Calculated properties

Task: estimate the r2SCAN+U result for Na2Fe2GeO6 (P43, #78).
Answer: energy relative to the most stable decomposition products 57 meV per atom

Task: estimate the r2SCAN result for Ti5SnN2 (Cmmm, #65).
Answer: energy relative to the most stable decomposition products 47 meV per atom and density of states at the Fermi level 0.58 per eV per atom